Computed values

* cubic TiCo2Hg [Fm-3m, #225], (110) surface, 8.6 Å thick: DFT-LDA density of states within about 0.2 eV of the Fermi level 0.985 states/eV per atom
* tetragonal HfTi3N4 [P4/mmm, #123], (110) surface, 6.5 Å thick: DFT (PBE) density of states within about 0.2 eV of the Fermi level 0.386 states/eV per atom